{"compound": "(1 0 1) PuTe₂ surface", "space_group": "P4/nmm", "system": "thickness t = 7.8 Å", "method": "BEEF-vdW", "work function Φ [eV]": 5.13}
{"compound": "Rh₅Ni", "space_group": "P4/mmm", "method": "SevenNet-l3i5 (machine-learned potential)", "bulk modulus B_0 [GPa]": 246}